First-principles data

LAK on r2SCAN geometries run on underdense amorphous InGaZnO₄ of density 5.24 g/cm³, Zn atom (bonded to 4 O at 1.90 to 2.01 Å), quenched structure 3, no defects (remark: such values missed their lab check; a learned potential made the glass) finished: quadrupole coupling C_Q of ⁶⁷Zn = -15.0 MHz